{"formula": "clean Ir(111)", "case": "Ge atom (bonded to 4 Cl, and to Ir of the surface) of intact adsorbed GeCl4, adsorbate coverage of 0.98 per nm²", "xc": "r2SCAN+rVV10", "remark": "partly dissociated, with a bond stretched by over 18%; at best metastable, as a reacted form is lower", "shortest bond length Ge-Cl [Å]": 2.15, "longest bond length Ge-Cl [Å]": 2.56, "bond length Ge-Ir (to the surface) [Å]": 2.40, "height above the adsorbate-free surface's top heavy atom [Å]": 2.4}